{"compound": "cubic dititanium carbide", "method": "r2SCAN with HSE06's edges", "Schottky barrier for electrons against GaN(10−10) by r2SCAN with HSE06's edges [eV]": 1.19, "Schottky barrier for holes against GaN(10−10) by r2SCAN with HSE06's edges [eV]": 2.00}